DFT results

zirconium nitride ZrN (space group Fm-3m, no. 225), uniaxial tension along [100] superimposed on a constant hydrostatic tensile stress of 2 GPa, other stress components relaxed, stress and strain relative to the hydrostatic state
functional: r2SCAN
remark: past the first instability in r2SCAN
shortest interatomic distance d(Zr–N) at the highest stress for pairs that were neighbours before straining: 2.26 Å
maximum Zr–N bond length at peak stress (bonds as defined in the unstrained crystal): 2.59 Å